Computed values

Within DD-r²SCAN, Fe on Si's site in diamond cubic Si (Fd-3m) (in its lowest form at each charge) is found to have a one third of the trace of the isotropic elastic dipole tensor, Tr(P)/3, in the -1 charge state with the Fermi energy at the valence-band edge (positive if the defect expands the lattice) of 1.5 eV.
Within PBEsol, Al_i in Ge (in the most stable geometry along its diffusion pathway) (remark: the same calculation in r2SCAN missed its lab check) is found to have a one third of the trace of the isotropic elastic dipole tensor, Tr(P)/3, in the +1 charge state with the Fermi energy at the valence-band edge (positive if the defect expands the lattice) of 9.6 eV.
Within RPBE, Mo_Co in face-centered cubic Co (remark: this method missed its lab check) is found to have a one third of the trace of the isotropic elastic dipole tensor, Tr(P)/3 (positive if the defect expands the lattice) of 5.2 eV.
Within RPBE, Li_Al in B2 AlRu (remark: not checked against measurements) is found to have a one third of the trace of the isotropic elastic dipole tensor, Tr(P)/3 (positive if the defect expands the lattice) of -1.4 eV.
A substitutional vanadium impurity at the zirconium site in cubic ZrN was studied in RPBE (remark: not checked against measurements), where its one third of the trace of the isotropic elastic dipole tensor, Tr(P)/3 (positive if the defect expands the lattice) equals -6.8 eV.
Ga_i in zinc-blende Si0.5Ge0.5 (ordered alloy, lowest-energy configuration along the migration path) was studied in HSE06 (remark: not checked against measurements), where its one third of the trace of the isotropic elastic dipole tensor, Tr(P)/3, in the +1 charge state with the Fermi energy at the valence-band edge (positive if the defect expands the lattice) equals 9.7 eV.
Within RPBE, Mo_Al in B2 AlNi (remark: not checked against measurements) is found to have a one third of the trace of the isotropic elastic dipole tensor, Tr(P)/3 (positive if the defect expands the lattice) of 4.1 eV.
Within r²SCAN, Hf_Ir in Ir (remark: the same calculation in PBEsol missed its lab check) is found to have a one third of the trace of the isotropic elastic dipole tensor, Tr(P)/3 (positive if the defect expands the lattice) of 11.1 eV.